Calculated properties

crystal & space group & method & Voigt-Reuss-Hill Poisson ratio ν$_{VRH}$ \\
\hline
Kr & Fm-3m & HSE06+D3 & 0.272 \\